First-principles data

C₂H₄N₈O₂Zn (No. 15) | r2SCAN+rVV10 | high-frequency edge of the phonon DOS 3498 cm-1 | highest Γ-point LO phonon wavenumber 3498 cm-1 | DOS-weighted average phonon frequency ω_av 906 cm-1 | equivalent Debye temperature for the first phonon frequency moment 1739 K | max. phononic bandgap width 1681 cm-1 | energy of zero-point lattice vibrations 168.6 meV per atom
Rb₂USi₄O₁₂ (No. 2) | r²SCAN | high-frequency edge of the phonon DOS 1186 cm-1 | highest Γ-point LO phonon wavenumber 1186 cm-1 | DOS-weighted average phonon frequency ω_av 448 cm-1 | equivalent Debye temperature for the first phonon frequency moment 860 K | max. phononic bandgap width 71 cm-1 | energy of zero-point lattice vibrations 83.4 meV per atom
C₁₄H₁₀Li₂O₆ (No. 14) | r2SCAN+rVV10 | high-frequency edge of the phonon DOS 3516 cm-1 | highest Γ-point LO phonon wavenumber 3516 cm-1 | DOS-weighted average phonon frequency ω_av 1020 cm-1 | equivalent Debye temperature for the first phonon frequency moment 1957 K | max. phononic bandgap width 1458 cm-1 | energy of zero-point lattice vibrations 189.7 meV per atom
Ag₂TeSeS₂ (No. 9) | r2SCAN+rVV10 | high-frequency edge of the phonon DOS 353 cm-1 | highest Γ-point LO phonon wavenumber 353 cm-1 | DOS-weighted average phonon frequency ω_av 137 cm-1 | equivalent Debye temperature for the first phonon frequency moment 263 K | max. phononic bandgap width 60 cm-1 | energy of zero-point lattice vibrations 25.5 meV per atom